HSE06 on r2SCAN geometries predicts that a Ga atom (bonded to 4 O; 3.52 Å from the defect) at an O vacancy holding two H (charge 0; as one H on metal and a hydroxyl; the missing O was bonded to 3 In; nearest metals In at 2.0 Å, In at 2.1 Å, In at 2.3 Å, Zn at 3.0 Å and Zn at 3.2 Å) in a-InGaZnO4 (remark: such values missed their lab check; a learned potential made the glass; it may ionize in a larger cell; includes a lasting rearrangement of the glass) has a ⁷¹Ga quadrupole coupling constant (C_Q) of 27.2 MHz.